DFT results

Calculations on the point defect N_O in strontium hafnium oxide Sr₂Hf₃O₈ (C2/m) (Wyckoff 4i, x = 0.1, y = 0, z = 0.41, growth conditions giving the defect its lowest formation energy) with r2SCAN with HSE06 band edges yield a midgap formation energy of 1.32 eV. With r2SCAN with HSE06 band edges, we obtain for F on O's site in Hf3GeO8 (P-43m) (site 4e at 0.7 0.7 0.7, in the growth that favours it most) a midgap formation energy of 0.04 eV. Calculations on the point defect Hᵢ in rubidium chloroplatinate (Fm3̄m) with r2SCAN+rVV10 with HSE06 band edges yield an E_ZPL (hole capture, initial charge 0) of 1.36 eV, a Franck–Condon relaxation energy on hole trapping by the 0 charge state of 0.74 eV, a ⟨ħω⟩ (h⁺ capture, initial q = 0) of 47 meV, a classical hole capture barrier from the configuration coordinate diagram (initial charge 0) of 0.13 eV, a peak emission energy Eem for hole capture at charge 0 (if radiative) of 0.62 eV and a full width at half maximum of the emission band at 300 K for hole capture at charge 0 of 0.52 eV. With r2SCAN+rVV10, we obtain for the sodium gallium uranium bromide NaGa₂UBr₈ (P2/m) a total magnetic moment per atom of 0.00 Bohr magnetons per atom. Calculations on the point defect V_As in Ca₆Sb₂AsP (P2₁/c) with hybrid DFT (HSE06) yield a triple donor level (3+/2+) above Ev of 0.06 eV, a triple donor level (3+/2+) below Ec of 1.63 eV, a double donor level (2+/1+) above Ev of 0.75 eV, a double donor level (2+/1+) below Ec of 0.94 eV, a donor level (1+/0) above Ev of 1.61 eV and a donor level (1+/0) below Ec of 0.08 eV. With DFT (r2SCAN), we obtain for the point defect V_W[0] in ω-tungsten diboride (μ_W at the W-rich limit) a defect formation energy (no ionic relaxation) of 1.88 eV and a total moment difference (final − initial) of 0.0 μB. Calculations on the point defect Alᵢ in indium aluminum arsenide InAl₂As₃ (Cc) with hybrid DFT (HSE06) (remark: further charges may be stable) yield a triple donor level (3+/2+) above Ev of 0.89 eV, a triple donor level (3+/2+) below Ec of 1.14 eV, a double donor level (2+/1+) above Ev of 1.21 eV, a double donor level (2+/1+) below Ec of 0.83 eV, a donor level (1+/0) above Ev of 2.02 eV and a donor level (1+/0) below Ec of 0.01 eV. With hybrid DFT (HSE06), we obtain for Zn vacancy in CdZn4Te4Se (Imm2) (site 4d at 0 0.4 0.03) (remark: further charges may be stable) a double acceptor level (1-/2-) above Ev of 0.56 eV and a double acceptor level (1-/2-) below Ec of 1.47 eV. With DFT (r2SCAN), we obtain for a random alloy of LaCu1.5Pd0.5Si2 (I4/mmm) a ΔH_mix of -0.5 meV atom⁻¹, a regular solution parameter Ω of -0.006 eV per shared site, a calculated density of 6.57 g cm⁻³ and a relative excess volume V^E/V_Vegard of 0.2 %. With r2SCAN+rVV10, we obtain for a (1 1 0) slab of C₂H₆N₄O₄PRb (Fdd2) (terminated by H over O (out of O₂H₂), N, C (out of CH), H, H (out of CH), H, ON, OH₂ (out of O₂H₂), 2 N and O) a surface energy σ of 0.35 J/m^2. With DFT (r2SCAN), we obtain for a (1 0 1̄) slab of Mn-Ir compound MnIr₅ (P2/m) (terminated by Mn over Ir and, on the other side, terminated by Ir over Ir, Ir, Ir and Ir) a γ_avg of 2.60 J/m^2 and an average isotropic surface stress (positive = tensile) of 2.8 N/m. With DD-RSH-CAM, we obtain for the point defect C_O in R-diniobium pentoxide (site 2a: 0 0 0) a full width at half maximum of the emission band at 300 K for hole capture at charge +3 of 0.79 eV. Calculations on the (01-12) surface of LiFe6Ge4 (R-3m) (ending in half a plane of Li over Fe) with DFT (r2SCAN) yield a surface energy σ of 1.34 J/m^2. With r2SCAN+rVV10, we obtain for a (2 0 1̄) slab of CaSb₂F₈ (C2/m) (terminated by F over F, from the bulk band edges) a valence band maximum below the vacuum level of 6.55 eV. Calculations on the (103) surface of LaTiNbIr2 (I-4m2) (ending in Ti over Ir) with DFT (r2SCAN) yield a work function of 3.35 eV. Calculations on the (001) surface of AgCd2GaTe4 (I-42m) (ending in half a plane of Cd over 2 Te, from the bulk band edges) with r2SCAN+rVV10 yield a valence band maximum below the vacuum level of 5.10 eV.